Calculated properties

* RbKS in P4/nmm, tetragonal: DFT-PBEsol lowest optical phonon at the zone centre (negative if imaginary) 43.90 cm⁻¹, mean electronic relative permittivity 3.518, long-wavelength refractive index (mean over directions) 1.876, birefringence (extraordinary less ordinary index) 0.038
* GeN3Cl in P21/m, monoclinic, at the lattice parameters of PbN3Cl: WC calculated band gap 1.83 eV
* TaCuGe in P4/nmm: DFT-HSE06 density of states within about 0.2 eV of the Fermi level 0.151 states/eV per atom
* AgCu2VSe4 in P-42m, tetragonal: PET-OMAD-S (machine-learned potential) lowest optical phonon at the zone centre (negative if imaginary) 57.14 cm⁻¹
* BeCu2SnS4 in I-42m: DFT-PBEsol bulk modulus 84 GPa
* lithium niobite (LiNbO2), +3% strain along [11-20], no Poisson relaxation: DFT-r2SCAN calculated band gap 1.55 eV
* anatase hafnium(IV) oxide, at p = 3 GPa: r2SCAN0 calculated band gap 7.32 eV [lab value: HfO2 (phase not stated) at ambient pressure: band gap = 5.8 eV (approximate value)]
* Ca2CdSi in Fm-3m: PET-OMAD-S (machine-learned potential) shear modulus (Hill average) 25.89 GPa, Young's modulus (Hill average) 64.43 GPa, elastic constant C11 63.56 GPa, elastic constant C12 31.18 GPa, elastic constant C44 35.47 GPa, Poisson's ratio (Hill average) 0.244
* Ga3BP3Sb in P3m1, trigonal: PET-OMAD-S (machine-learned potential) (remark: without LO-TO splitting) highest zone-center phonon frequency 555 cm⁻¹
* MgCdZn3S5 in R3m, rhombohedral: DFT-r2SCAN formation energy -1.07 eV per atom
* In3ScO6 in R-3, rhombohedral: DFT-HSE06 calculated smallest direct gap 3.692 eV
* L12 PtPd3: DFT-r2SCAN formation energy -0.02 eV per atom